First-principles data

compound & system & theory & remark & result \\
\hline
clean NiSi(010) slab (Miller indices referred to the Pnma cell with b shortest) & O atom (in O3Ru; bonded to Ru, and to 2 Ni of the surface) of reacted RuO4 (split into O3Ru (on Ni and Si) and O (on Si)), coverage 0.89 per nm² & r2SCAN ΔSCF on r2SCAN+rVV10 geometries & not checked against measurements; the thin slab distorts; the surface is metastable, as it has a lower form; other products may be lower & core-level O 1s binding-energy shift (relative to O bonded to Ru in gaseous RuO4, after adding the adsorbate-free surface's work function) -4.94 eV; initial-state part of the O 1s shift (relative to O bonded to Ru in gaseous RuO4, after adding the adsorbate-free surface's work function) -1.48 eV; final-state (screening) part of the O 1s shift (relative to O bonded to Ru in gaseous RuO4, after adding the adsorbate-free surface's work function) -3.46 eV \\
amorphous InGaZnO4 (cooled at 3 K/ps) & O atom (neighbours Ga at 1.87 Å (which has 4 O), Ga at 1.91 Å (5 O), Zn at 2.15 Å (4 O), Zn at 2.24 Å (3 O); 3.17 Å from the defect) at an O vacancy (charge 0; the missing O was bonded to 1 Ga and 3 Zn; nearest metals Ga at 1.6 Å, Zn at 1.8 Å, Zn at 1.8 Å, Zn at 3.1 Å and Ga at 3.4 Å) & r2SCAN ΔSCF & not checked against measurements; a learned potential made the glass & core-level O 1s binding-energy shift (relative to its element's mean in the defect-free film) 0.98 eV \\
amorphous In-Ga-Zn-O (In:Ga:Zn = 5:1:6) & O atom (neighbours Zn at 2.05 Å (which has 4 O), In at 2.08 Å (5 O), In at 2.17 Å (6 O), In at 2.18 Å (6 O)), defect-free, quenched sample 1 & HSE06 ΔSCF on r2SCAN geometries & not checked against measurements; a learned potential made the glass & core-level O 1s binding-energy shift (relative to its element's mean in the defect-free film) 0.02 eV \\
amorphous SiO₂ bearing 4.1 silicon-bound CH₃ groups per square nanometer & O atom (in O2; bonded to O, and to C of the surface) of reacted O3 (split into CH3O (with CH3 from the slab, with no bond to the surface) and O2 (on C and Si)), coverage 0.69 per nm² & r2SCAN ΔSCF on r2SCAN+rVV10 geometries & not checked against measurements; one small patch, and a learned potential made the glass; other products may be lower; less sure, as electrons probably drifted into a level that the hole pulls down & core-level O 1s binding-energy shift (relative to O bonded to 2 O in gaseous O3) -8.62 eV; final-state (screening) part of the O 1s shift (relative to O bonded to 2 O in gaseous O3) -2.08 eV \\